DFT results

## Mg$_{2}$BN$_{2}$Cl in #61, at a temperature of 600 K
DFT (r2SCAN) results
κ$_{lat}$ (a axis): 1.4 W/m-K
LTC along the b-axis: 1.8 W/m-K
κ$_{L}$ along c: 1.7 W/m-K

## HgCdS2 in P3m1
r²SCAN+rVV10 and r²SCAN results
Fröhlich coupling constant α for electrons: 0.404
polaron binding energy for electrons: 11 meV
conduction-band polaron mass: 0.078 m_0
hole Fröhlich coupling constant: 1.18
E$_{bind}$ of the hole polaron: 33 meV
mean LO phonon frequency ω$_{LO}$: 27 meV